First-principles data

WC gives a (010) slab of monoclinic Y2Se3 [C2/c] (18.0 Å thick film) (remark: doubtful: it includes the strain energy of another functional's geometry) a surface energy of 0.48 J/m2.